Q: What does HSE give for Pt on Si's site next to interstitial C in diamond cubic Si (Fd-3m) (net spin 0 μB at charge 0 and 1 μB at charge -1, in a metastable form at charge 0) (remark: the same atoms are lower as another defect; a lower electronic state was found; the carrier changes its orbital on the way; such barriers missed their lab check, and real ones can be far lower)?
A: The Marcus capture barrier (electron capture at charge 0) is 0.09 eV and the Marcus capture barrier (hole capture at charge -1) is 0.01 eV.

Q: What does r²SCAN give for a substitutional nitrogen impurity at the oxygen site in ordered Hf0.5Zr0.5O2 (Pc) (on the O site with 2 Hf + 1 Zr neighbours at a mean 2.11 Å, net spin 1 μB at charge 0 and 0 μB at charge -1, in a metastable form at charge -1) (remark: one charge is never the lowest (negative U); the host also self-traps holes; such barriers missed their lab check, and real ones can be far lower)?
A: The Marcus capture barrier (hole capture at charge -1) is 0.04 eV.

Q: What does DD-r2SCAN give for a substitutional fluorine impurity at the carbon site next to a missing carbon atom in 4H-SiC (on the quasi-cubic site of C and the quasi-cubic site of C, net spin 1 μB at charge 0 and 0 μB at charge -1) (remark: the carrier changes its orbital on the way; one vibration describes it poorly; such barriers missed their lab check, and real ones can be far lower)?
A: The Marcus capture barrier (hole capture at charge -1) is 1.12 eV.